HSE06 gives a rhodium substitutional (Rh_C) in cubic diamond (carbon) (charge 0, spin 1/2, about C3v symmetry, nucleus: C with 4 C at 1.52 to 1.55 Å, 2.26 Å from the atom with the most spin, mean of 3 alike) a ¹³C hyperfine A-tensor eigenvalue closest to zero of 35.1 MHz, a middle principal component of the carbon-13 HFC tensor (ordered by magnitude) of 35.2 MHz, a ¹³C hyperfine tensor eigenvalue with the largest absolute value of 44.4 MHz and a core-polarization contribution to the ¹³C isotropic hyperfine coupling constant of -2.35 MHz.
HSE06 gives C on Si's site next to interstitial H in 3C-SiC (F-43m) (3C polytype, charge 0, spin 1/2, about C3v symmetry, nucleus: C with 1 H at 1.09 Å and 3 Si at 1.85 Å, 2.74 Å from the atom with the most spin) a ¹³C hyperfine A-tensor eigenvalue closest to zero of 39.1 MHz, a middle principal component of the carbon-13 HFC tensor (ordered by magnitude) of 39.1 MHz, a ¹³C hyperfine tensor eigenvalue with the largest absolute value of 53.4 MHz and a core-polarization contribution to the ¹³C isotropic hyperfine coupling constant of -4.20 MHz.